{"compound": "V4Rh3Ir", "space_group": "Pmc21, No. 26", "method": "DFT-r2SCAN", "sizes of spin moments (with spin-orbit coupling, V) [μB]": 0.38}